Simulation summary

crystal  case  theory  remark  quadrupole coupling C_Q of ¹⁷O [MHz]  field-gradient asymmetry η
InGaZnO4 (amorphous, quench rate = 270 K/ps)  O atom (bonded to 1 In, 1 Ga and 1 Zn at 1.80 to 2.18 Å), pristine structure from quench run 2  r²SCAN  such values missed their lab check; a learned potential made the glass  4.76  0.72